First-principles data

We ran r²SCAN on rhombohedral In₂Se₂S (space group R3m) and found that its bulk modulus is 26 GPa.

When ZrCuGe (space group Pnma) is calculated with r²SCAN, the bulk modulus is 146 GPa.

We ran r²SCAN on hexagonal TiMnSn₄ (space group P6₂22) and found that its bulk modulus is 67 GPa.

When Y3AgN (space group Imma) is calculated with r²SCAN, the bulk modulus is 90 GPa.

When Zr3Pb (space group I-4) is calculated with r²SCAN, the bulk modulus is 92 GPa.

We ran r²SCAN on tetragonal ZrNiBC (space group P4/nmm) and found that its bulk modulus is 227 GPa.

When D0a TiCu₃ is calculated with r²SCAN, the bulk modulus is 159 GPa.

When AlGeO2 (space group R-3m) is calculated with r²SCAN, the bulk modulus is 163 GPa.